DFT results

According to r²SCAN, an H atom (neighbours In at 1.81 Å (which has 5 O), In at 2.04 Å (5 O); nearest O at 2.44 and 2.50 Å) at interstitial H (charge -1; as H on metal; nearest metals In at 1.8 Å, In at 2.0 Å, In at 3.3 Å, Zn at 3.4 Å and Ga at 3.4 Å) in amorphous InGaZnO4 with a low mass density of 5.53 g cm⁻³ (remark: such values missed their lab check, which had only other elements; a learned potential made the glass; usually not the lowest form at this charge) has an electric quadrupole coupling constant C_Q of the ²H nucleus of 0.049 MHz and an electric field gradient asymmetry parameter of 0.45.